| Crystal | Space group | Case | Functional | Remark | Result |
|---|---|---|---|---|---|
| monoclinic HfO2 | P21/c | C on O's site next to La on Hf's site, on the O site with 4 Hf neighbours at a mean 2.20 Å, net spin 0 μB at charge -1 and 1 μB at charge -2, in a metastable form at charge -1 | HSE06 | a lower electronic state was found; such energies were too low in their lab check | vertical luminescence energy for conduction-band electron capture, initial defect charge -1 2.19 eV; E_opt (vertical), electron photoionization to the conduction band from charge -2 3.90 eV |
| beta-Ga2O3 | C2/m, monoclinic | Be_Ga-V_O, on the Ga site with 6 O neighbours at a mean 2.00 Å and the O site with 3 Ga neighbours at a mean 1.87 Å, net spin 1 μB at charge 0 and 0 μB at charge -1, in a metastable form at charge 0 | DD-r²SCAN | one charge is never the lowest (negative U); such values missed their lab check | vertical luminescence energy for conduction-band electron capture, initial defect charge 0 0.87 eV; E_opt (vertical), electron photoionization to the conduction band from charge -1 3.76 eV |
| diamond cubic Si | Fd-3m, cubic | Au_Si-C_i, net spin 2 μB at charge +1 and 1 μB at charge 0 | r2SCAN | the same atoms are lower as another defect; the spin is unsure; such energies were too low in their lab check | vertical luminescence energy for conduction-band electron capture, initial defect charge +1 0.68 eV; vertical absorption energy for exciting a valence band electron to the defect at charge +1 0.09 eV |